We ran AM05 on Ag4TeSe5 in I4/m and found that its DOS near EF (about ±0.2 eV) is 0.503 states/eV per atom.

We ran optB86b-vdW on intermetallic TiRu7 in Fm-3m (in the unit cell of TiCo7) and found that its DOS near EF (about ±0.2 eV) is 0.795 states/eV per atom.

When NaFe2Sb2 (sodium iron antimonide) in I4/mmm (+1.6% axial strain in the [100] direction) is calculated with AM05, the DOS near EF (about ±0.2 eV) is 0.492 states/eV per atom, the spin polarization ratio near the Fermi energy is 7.84 % and the largest local spin magnetic moment μ_spin is 2.097 μB.

When intermetallic Y2Zr2Rh3 in R-3m (+1% equibiaxial strain in (0001), other strain components zero) is calculated with PBEsol, the DOS near EF (about ±0.2 eV) is 0.693 states/eV per atom, the E_strained − E_unstrained is 2.965 meV/atom and the mean in-plane stress σ∥ (positive = tensile) is 2.340 GPa.

We ran r²SCAN-L on intermetallic Sc2PdAg in Fm-3m and found that its DOS near EF (about ±0.2 eV) is 0.807 states/eV per atom and its average band velocity magnitude at EF is 4.706 10⁵ m/s.

When As1 Cd1 P1 in C2 (under an applied pressure of 1 GPa) is calculated with HSE06, the DOS near EF (about ±0.2 eV) is 0.238 states/eV per atom.

We ran HSE06 on In2ZrC (indium zirconium carbide) in P6_3/mmc and found that its DOS near EF (about ±0.2 eV) is 0.633 states/eV per atom.

When In2 S1 Si1 Te2 in I4mm is calculated with OFR2 (remark: doubtful), the DOS near EF (about ±0.2 eV) is 0.483 states/eV per atom.